1. Zr3Ru4Sb (No. 166), 99Ru Mössbauer spectrum: r2SCAN ⟨δ⟩ relative to Ru metal -0.36 mm/s
2. CrPd2Au (No. 123): r2SCAN elastic stiffness C11 211 GPa, elastic stiffness C12 124 GPa, elastic stiffness C13 139 GPa, elastic stiffness C33 206 GPa, elastic stiffness C44 80.5 GPa, elastic stiffness C66 73.8 GPa
3. Y2Pd4AlSn (P-3m1): r2SCAN Re(ε) at 633 nm -6.4, imaginary permittivity ε″ at 633 nm 6.6
4. Cs2CuCmBr6 (No. 225): r²SCAN+rVV10 total magnetization 0.00 μB per formula unit
5. Sc2InS4 (No. 227): r2SCAN average Sc Bader charge 1.84 e, average In Bader charge 1.21 e, average S Bader charge -1.22 e
6. K2PbSnO4 (No. 31): r2SCAN density of states effective mass for electrons 1.2 m₀, conduction-band effective DOS at 300 K 3.4e+19 cm^-3, energy offset of the second conduction band from the first 0.00 eV, hole effective mass mp* 1.0 m₀, density of states effective mass of holes 8.0 m₀, NV (300 K) 5.7e+20 cm^-3
7. Rb4CuCo2O7 (No. 2): r²SCAN+U energy above the convex hull 46 meV per atom, density ρ 3.86 g cm⁻³
8. CsZnIn2Cl5 (No. 140): r²SCAN+rVV10 electric field gradient (EFG) Vzz at cesium nuclei -0.87 ×10²¹ V/m², asymmetry parameter of the electric field gradient at Cs 0.00, magnitude of e²qQ/h at the Cs site 0.072 MHz, frequency of the uppermost Cs NQR line 0.015 MHz, electric field gradient (EFG) Vzz at zinc nuclei -1.51 ×10²¹ V/m², asymmetry parameter of the electric field gradient at Zn 0.00